DFT results

ordered Ta0.5Nb0.5C in R-3m, no. 166, +1.5% biaxial strain in the (0001) plane / GGA-PBE (remark: without LO-TO splitting) / top zone-centre optical mode: 646 1/cm
ordered Ga0.2Al0.8As in Imm2, no. 44 / DFT-LDA (remark: without LO-TO splitting) / top zone-centre optical mode: 367 1/cm